First-principles data

compound & space group & system & method & calculated band gap [eV] \\
\hline
ZrAgGa$_2$ & P4/mmm & (001) in-plane biaxial strain of +3%, no out-of-plane cell relaxation & sX-LDA & 0.00 \\